Computed values

Calculations on a surface O atom (bonded to 2 Al, and to Si of the adsorbate; 0.4 Å above the adsorbate-free surface's top heavy atom) beside reacted SiMe3F (split into C2H6FSi (on Al and O) and CH3 (on Al)) on bare (0001) surface of α-Al2O3 (θ = 0.73 nm⁻²) with PBEsol ΔSCF on r2SCAN+rVV10 geometries (remark: its lab check passed, but had no case like this; other products may be lower) yield an O 1s BE (vs. E_vac of the adsorbate-free surface, one-point calibration to experiment) of 536.91 eV and a ΔBE(O 1s) vs. the substrate peak of 1.44 eV.
With r2SCAN-D4//ωB97X-D3(BJ), we obtain for the pre-reaction complex in the gas-phase reaction of Al(CH3)3 with SiF(OH)(OSiH3)2 to give Al(OSiF(OSiH3)2)(CH3)2 and CH4 (singlet; second reactant: a molecular model of a silanol beside a fluoride; surface modeled: silica) (remark: not checked against measurements) a relative enthalpy at 298 K (vs. separated reactants) of -70.2 kJ mol⁻¹.
Calculations on an O atom (bonded to 2 In and 2 Zn; 3.23 Å from the defect) at interstitial H (charge -1; as H on metal; nearest metals Zn at 1.7 Å, Zn at 1.7 Å, In at 2.7 Å, In at 3.0 Å and Zn at 3.0 Å) in a-InZnO (In:Zn = 1:5) with HSE06 on r2SCAN geometries (remark: such values missed their lab check; a learned potential made the glass; usually not the lowest form at this charge) yield a ¹⁷O quadrupolar coupling constant C_Q of -2.57 MHz.
Calculations on adsorbed Ru cluster of size n = 6 on an isolated MoS2 monolayer with a 1/16 fraction of S vacancies in its top S plane (adsorption only, no surface reaction) with rev-vdW-DF2 (remark: the same calculation in r2SCAN+rVV10 missed its lab check; the flat form isn't level) yield an energy of the heaped or upright form less the flat-lying form of -1.29 eV.
With r²SCAN, we obtain for a Ga atom (bonded to 4 O; 3.12 Å from the defect) at an O vacancy holding one H (charge -1; as H on metal; the missing O was bonded to 2 In and 1 Ga; nearest metals Ga at 1.9 Å, In at 2.0 Å, In at 2.2 Å, Zn at 3.3 Å and Zn at 3.4 Å) in amorphous InGaZnO4 of low density (4.75 g/cm³) (remark: not checked against measurements; a learned potential made the glass; the structure isn't a minimum in HSE06; metals trap two of the electrons, and in HSE06 such forms are almost never as stable as charge +1; without the cell's charged background, about 0.2 eV higher per unit of positive charge; with the core hole its sign may differ) an initial-state Ga 1s binding energy relative to the average for gallium in the defect-free film of 0.06 eV and a Ga 1s binding energy shift without final-state effects, relative to the same atom in the absence of the defect of 0.16 eV.
Calculations on gaseous AlH(OH)2 (name: hydridodihydroxoaluminium) with ωB97M-V//ωB97X-D3(BJ) (remark: not checked against measurements; a structure keeps a stray imaginary mode) yield an adiabatic ionization potential of 10.70 eV.
Calculations on gaseous BMe2(iPr) (name: isopropyldimethylborane) with ωB97M-V without VV10//ωB97X-D3(BJ) (remark: not checked against measurements) yield a mean static electronic polarizability volume α′ of 11.6 Å3.
Calculations on La,W-codoped polar orthorhombic HfO2 (Pca2₁) with 6.25% La and 3.12% W on the cation sites (zero stress, single Hf29La2WO64 SQS, homogeneous polarization switching via the tetragonal phase) with HSE06 on r2SCAN+rVV10 geometries yield a calculated bandgap energy (at the transition state) of 4.19 eV.
Calculations on SiCl3OCH3(ads) on NbSi2(10-12) with Si termination with optB88-vdW//rev-vdW-DF2 (remark: the same calculation in rev-vdW-DF2 missed its lab check) yield an energy of adsorption (negative = exothermic) of -0.63 eV and an E_form relative to CH4, H2O, SiH4, HCl and H2 gases of -2.98 eV.
Calculations on a native B interstitial in cubic boron nitride (net charge 0, spin state S = 1/2, defect symmetry ~C2v) with HSE yield a total spin population on the B atoms of 0.41 electrons and a total spin population on the N atoms of 0.59 electrons.
With HSE06 on r2SCAN geometries, we obtain for the inclusion of four hexagonally stacked layers on (111) in InAs (F-43m) (both faces together, repeated every 56 Å) (remark: not checked against measurements; the cell has little or no gap) a calculated energy gap Eg of the pristine crystal (no fault) of 0.345 eV.
With RPBE//rev-vdW-DF2, we obtain for RhCl(CO)2 adsorbed on Si-precovered Rh(111) with 9.9 Si atoms per nm² (slab cell with a surface area of 1.01 nm²) (remark: the same calculation in rev-vdW-DF2 missed its lab check on clean surfaces; a pose with a barely broken bond is lower; an adsorbed state may be short-lived; it may split as it lands) an energy of adsorption (negative = exothermic) of -1.65 eV and an adsorption energy penalty vs. the clean surface (positive = weaker binding) of 0.27 eV.